Simulation summary

Formula & Space group & Method & Calculated E$_{g}$ [eV] \\
\hline
Ni6RhIr & P-6m2 & DFT-r2SCAN & 0.00 \\